DFT results

[r2SCAN meta-GGA] Mn at the Ir/TaN coincidence phase boundary, (111) plane of Ir against the Ta-terminated (0001) plane of WC-type TaN, areal solute density 1/1.02 nm⁻², commensurate 16:13 surface cells, θ = 13.9°, ε(TaN) = 2.7%, 2.7% (remark: not checked against measurements; an idealized interface, with no sites tried inside the TaN): E_seg at the most favorable segregation site, relative to a substitutional site in bulk Ir (negative if bound) = -0.07 eV
[r2SCAN meta-GGA] substitutional N on an O site near the amorphous HfO2/amorphous InGaZn4O7 interface, layer: amorphous HfO2, distance from interface 2: 0.7 Å, bonded atoms: 3 Hf (remark: one site in one model; one charge is only metastable; the defect moves or rebonds away from this site; not converged with the cell's size; its depth differs with its charge; the same calculation in HSE06 missed its lab check): (+4/-1) charge transition level above the VBM of amorphous InGaZn4O7 = 1.37 eV
[PBEsol on r²SCAN geometries] cubic Ag (silver) (No. 225), Rh in solid solution (remark: the same calculation in r2SCAN missed its lab check on differences between solutes): activation energy for vacancy-mediated diffusion at equilibrium, referenced to the most stable site = 2.29 eV
[rev-vdW-DF2] amorphous InGaZnO4 with 6.9 OH per nm², band of the scissor of CH2 bonded to C and Zn (one mode per cell) at the reacting site after the step O-H* + ZnEt2 → O-ZnEt* + C2H6, 1.2 nm² cell (remark: such values missed their lab check in r2SCAN+rVV10; one small patch, and a learned potential made the glass; the product may have lower forms): harmonic wavenumber = 1404 cm⁻¹
[rev-vdW-DF2] the reaction HCHO* → HCO* + H* on Ir(111) precovered with 2.9 CH2CHCH2 per nm², 1.03 nm² cell (remark: not checked against measurements): ΔE of reaction with adsorbates at infinite separation = -0.63 eV
[r²SCAN+rVV10] bare W(110), band of the symmetric Si-C stretch of CH3 bonded to Si and W (one mode per cell) at the reacting site after the step SiMe3(NMe2) → SiMe3* + NMe2*, 1.1 nm² cell (remark: such values missed their lab check in r2SCAN+rVV10; the product may have lower forms): harmonic wavenumber = 594 cm⁻¹, harmonic frequency ω of the deuterated analog (D for H) = 556 cm⁻¹
[RPBE on r²SCAN geometries] hexagonal TiB2 (titanium diboride) (No. 191), vacancy-mediated migration of Sn, substitutional on the Ti site, paired with V_Ti (remark: not checked against measurements; may not be converged with the cell's size): impurity–vacancy binding energy (positive if attractive) = 0.56 eV
[r²SCAN+rVV10] (Mg, Ta)-codoped t-ZrO2 (P42/nmc) with dopants on 6.25% and 12.5% of cation sites, respectively, relaxed lattice parameters and positions (zero stress), one Zr26Ta4Mg2O64 SQS, no configurational averaging (remark: not checked against measurements): minimum pseudocubic lattice parameter = 5.054 Å, intermediate pseudo-cubic cell parameter = 5.067 Å, longest cell edge in the pseudocubic setting = 5.201 Å
[HSE06 hybrid DFT] LiIr3 (Imm2) (remark: not checked against measurements): specific Sharvin conductance, (111) plane = 1.08 ×10¹⁵ S/m², orientation-averaged ballistic conductance per unit area = 0.946 ×10¹⁵ S/m²
[RPBE] diffusion of the interstitial F along the coincidence interface of tetragonal WSi2(110) with Ti-terminated TiN(111), matched at 4:9 surface cells, rotated by 0.2°, TiN strained by 1.2% and 0.4% (remark: the same calculation in r2SCAN missed its lab check; an idealized interface): energy of the defect at the boundary minus that of the same defect in bulk WSi2 = -4.10 eV
[ωB97M-V/C-PCM//B3LYP-D4] water-induced Ge–O bond scission in the SiGe-oxide model cluster Ge(OH)3-OSiH3 in aqueous media, in neat water with 4 additional explicit waters, associative route (remark: this method missed its lab check; in ωB97M-V/SMD it lies below a neighboring minimum, so is no barrier from that side): ΔG of TS1 for Ge-O bond formation at 25 °C with respect to the separate reactants = 27.0 kJ mol⁻¹, TS2 free energy vs. free reactants (2 H transfers, 25 °C) = 60.4 kJ mol⁻¹, ΔG‡ for H transfer via TS3 measured from the separated reactants at 25 °C = 53.3 kJ mol⁻¹, ΔG(isolated reactants → Ge–O cleavage TS4) at 25 °C = 38.6 kJ mol⁻¹
[RPBE] silver diffusion in the Rh lattice (remark: the same calculation in r2SCAN missed its lab check): sum of migration energy and any defect formation energy = 3.20 eV